First-principles data

Crystal; Space group; Functional; Result
Al2B3P5; Cm, no. 8; DFT-PBEsol; energy of formation -0.28 eV/atom
Pb4SSeTe2; C2/m, no. 12; PET-OMAD-S (machine-learned potential); volume 30.1 Å³/atom